Computed values

| formula | space group | case | theory | remark | energy of substitution [eV] |
|---|---|---|---|---|---|
| cadmium sulfide (CdS) | Cm | Cd-site In (In(Cd)) (site 6 of 6), 1 of 18 replaced | PET-MAD-S 1.6 (machine-learned potential) | - | 0.33 |
| GeS4Sr2 | P2_1/m | Sr-site Ca (Ca(Sr)) (site 2 of 2), 1 of 8 replaced | WC | doubtful: it includes the strain energy of another functional's geometry | 0.52 |
| Ge3NiSr | I4mm | Ni-site Co (Co(Ni)), 1 of 5 replaced | SevenNet-0 (machine-learned potential) | - | 0.17 |
| TaTi2C3 | P-3m1 | B substituting for C (next to 3 Ta and 3 Ti), 1 in 12 | optPBE-vdW | doubtful: it includes the strain energy of another functional's geometry | 0.58 |
| Bi4Ge3O12 | I-43d | Mg substituting for Ge, 1 in 6 | PBEsol | - | 2.18 |
| AlIn2Sc3 | P4/mmm | In-site Cd (Cd(In)), 1 of 8 replaced | HSE06 | - | 0.33 |
| B2 RhAl | Pm-3m, #221 | bismuth substitutional on aluminum, 1 of 16 replaced | r²SCAN | - | 5.07 |
| S2SeY2 | Immm | S-site P (P(S)), 1 of 14 replaced | r²SCAN+D3(BJ)-ATM | doubtful: it includes the strain energy of another functional's geometry | 3.51 |
| Pb6SnTe7 | R-3 | Cl substituting for Te (next to 5 Pb and 1 Sn), 1 in 14 | LDA | doubtful | -0.83 |
| palladium diselenide (PdSe2) | Pa-3 | Pd-site Ge (Ge(Pd)), 1 of 8 replaced | MACE-MPA-0 (machine-learned potential) | - | 0.79 |
| wurtzite magnesium telluride | - | Mg-site Y (Y(Mg)), 1 of 24 replaced | LDA | doubtful: it includes the strain energy of another functional's geometry | 0.80 |
| A15 AlMo3 | - | Mo-site Pb (Pb(Mo)), 1 of 24 replaced | PBEsol | - | 3.74 |
| 1T-platinum diselenide | P-3m1 | Pt-site Te (Te(Pt)), 1 of 9 replaced | HSE06+D3(BJ) | doubtful: it includes the strain energy of another functional's geometry | 2.09 |
| La6NOSn2 | Fm-3m | Sn-site Al (Al(Sn)), 1 of 8 replaced | PBEsol | doubtful | 1.29 |
| Al2Ga4P3Sb3 | Pm | Ga-site Si (Si(Ga)) (next to 1 P and 3 Sb), 1 of 8 replaced | r²SCAN+D4+SOC | doubtful | 1.21 |
| Al2Ga6N5P3 | Pm | P-site C (C(P)) (site 1 of 3), 1 of 6 replaced | r²SCAN+rVV10 | doubtful | 1.47 |